cubic HfMnFeIn (F-43m) | r2SCAN meta-GGA (remark: the magnetic order is undecided) | net moment 1.11 μB/atom